Calculated properties

| formula | case | method | remark | maximum atomic displacement d_max in the host [Å] | lattice distortion energy of the host [eV] |
|---|---|---|---|---|---|
| transition state for S penetration into the Rh(111) surface | S at 1.8 at./nm², between its strongest binding sites 0 to 2.15 Å and 2.15 to 4.3 Å under the surface | rev-vdW-DF2 | the saddle leads to a state with a displaced host atom | 1.84 | 5.78 |
| adsorbed S atom on the Ir(100) surface | 1.7 S atoms per nm², energetically preferred site | rev-vdW-DF2 | the real surface reconstructs, unlike this one | 0.04 | 0.07 |